Crystal; Case; Theory; Remark; log10[k(250 °C)/s⁻¹] for the adsorbed precursor state reacting
bare Ru(0001); "reaction RuO4 → RuO4* (between the inhibitors) at a full inhibitor layer of butanoic acid (bound by nPrCOOH → C4H7O2* + ½ H2; 6.3 per nm²), less one molecule per cell,, 1.57 nm² cell, gas at 10 Pa"; transition-state theory on rev-vdW-DF2//r²SCAN+rVV10; "not checked against measurements; from a constrained structure, not a true saddle; the adsorbed precursor is ionized, so this holds only at about one per cell; the inhibitors move aside, over an unknown barrier; the top may be a constrained point on the way into the layer; with estimated vibrations"; 3.7